gittinsite (CaO7Si2Zr), Li-on-Ca substitution
functional: r2SCAN with HSE06 band edges
remark: further charges may be stable
number of singly occupied orbitals in the 0 charge state: 1
number of singly occupied orbitals in the -1 charge state: 0.00

cubic Cr4GeS8 (111) surface (F-43m), terminated by Ge over 4 S, from the bulk band edges
functional: DFT-HSE06
E_vac − E_VBM: 7.0 eV